DFT results

MgCd2ZnS4 (#6) | DFT (PBEsol) | total (electronic + ionic) dielectric constant: 9
MnRh2Ga (#225), ε_[001] = -1.5%, uniaxial | hybrid DFT (HSE06) | near-Fermi-level density of states (DOS, window half-width ≈ 0.2 eV): 0.267 states/eV per atom | degree of spin polarisation around EF: 5.32 % | max. atomic spin moment ms: 4.212 Bohr magnetons | elastic strain energy: 1.952 meV/atom | applied uniaxial stress (σ > 0 for tension): -3.118 GPa
NaBaAs (#194) | DFT (PBEsol) | incompressibility: 32 GPa
Ba3As2P4N8O6 (#2), ε_[001] = -2.4%, uniaxial | hybrid DFT (HSE06) | calculated E_gap: 5.4 eV
MgLa2SnO6 (#148) | SCAN | average volume per atom: 13 Å^3/atom
La6Al2O (Fm-3m) | DFT (PBEsol) | incompressibility: 42 GPa
ordered Hf0.8Zr0.2 (#87), in the Sc4Zr lattice | DFT (r2SCAN) | ab-plane electron-phonon resistivity at 300 K: 63.02 μΩ cm | c-axis ρe-ph at 300 K: 78.98 μΩ cm | λ: 1.195 | conduction-electron mean free path at 300 K: 1.767 nm
ScGaAl2N4 (#156), ε_[0001] = -1.5%, uniaxial | SCAN | average volume per atom: 12 Å^3/atom
ordered GaAs0.8Sb0.2 (#119) | GFN1-xTB (tight binding) | min. optical phonon freq. at Γ (imag. as negative): 31.54 cm^-1
Cd3InAlS6 (#160), in the Zn3InAlS6 lattice | r2SCAN+D3(BJ) | min. optical phonon freq. at Γ (imag. as negative): -38.01 cm^-1
BaCo2Sn2 (#139), in the BaIr2Sn2 lattice | DFT (r2SCAN) | near-Fermi-level density of states (DOS, window half-width ≈ 0.2 eV): 0.744 states/eV per atom | degree of spin polarisation around EF: -26.22 % | max. atomic spin moment ms: 1.677 Bohr magnetons
Na2CaGeCl6 (#146) | vdW-DF-C09 (remark: without LO-TO splitting) | highest phonon wavenumber at q = 0 (without LO–TO splitting): 247 cm^-1
YAg4Al (#216) | SevenNet-l3i5 (machine-learned potential) | ΔEf: -0.2 eV atom⁻¹
ZrS3 (#11), ε_[010] = +3%, uniaxial | HISS+SOC | calculated minimum vertical band gap: 2.595 eV; vs experiment: unstrained ZrS3 (ZrSe3 type, P21/m): smallest direct gap 2.57 eV (single crystal, E perpendicular to b, optical absorption)
WAl5 (#182) | PET-MAD-S 1.6 (machine-learned potential) | ΔEf: -0.2 eV atom⁻¹
ZrCu2Hg (#225) | PET-MAD-S 1.6 (machine-learned potential) (remark: without LO-TO splitting) | highest phonon wavenumber at q = 0 (without LO–TO splitting): 198 cm^-1